At the PET-MAD-S 1.6 (machine-learned potential) level, Al2AsBi [P3m1] (on the lattice of Al2AsSb) shows a bulk modulus of 65 GPa.
According to GLLB-SC, monoclinic ZrSi₂N₄ [Pm, monoclinic] (on the lattice of GeSi2N4) has a computed smallest direct gap of 3.177 eV.
At the DFT (PBEsol) level, Rh2Co3Cu3Al8 [Pmm2] (+2.25% shear strain between [100] and [010]) shows an average nearest-neighbor distance of 2.473 Å, a d_min(Co–first shell) of 2.431 Å and a first-shell Co bond distance (max.) of 2.502 Å.
According to DFT (PBEsol), trigonal ZrSi₄C₅ [P3m1, trigonal] (remark: doubtful) has a reciprocal of the direction-averaged inverse hole effective mass of 0.537 m_0.
According to SevenNet-l3i5 (machine-learned potential), trigonal Ni₂CoSi₆ [P3̄m1, trigonal] (+2.25% shear strain between [1-100] and [0001]) has an E_strain of 0.515 meV per atom and a shear stress of 0.569 GPa.
At the DFT (PBEsol) level, Ge5SiN8 [I-4] (+1.2% biaxial strain in the (001) plane) shows a conduction-band effective mass of 0.25 m_0.
At the SevenNet-0 (machine-learned potential) level, cubic AuLi₃O [Pm3̄m, cubic] shows a mean atomic volume of 13.3 A^3/atom.
According to DFT (PBE), tetragonal Sn₁₃Fe₄Sm₂Ca₅ [P4/m, tetragonal] has a unit-cell parameter a of 11.32 Å and a c-axis lattice parameter of 4.623 Å.